Simulation summary

When a sheet of TiOBr (Pmmn) (1 layer) is calculated with DFT (LDA), the work function is 5.13 eV. We ran DFT-PBEsol on neutral interstitial O (O_i) in rutile SnO2 (supercell size: 24 atoms) and found that its maximum host-atom displacement is 0.726 Å. We ran DFT-PBEsol on monoclinic ordered Mg0.6Zn0.4O (C2/m, no. 12) (remark: doubtful) and found that its m_h* (harmonic average over directions) is 1.481 m_0. We ran DFT (LDA) on a sheet of monoclinic HfSSe (Cm, no. 8) (1 layer thick) and found that its conduction band minimum below the vacuum level is 5.32 eV.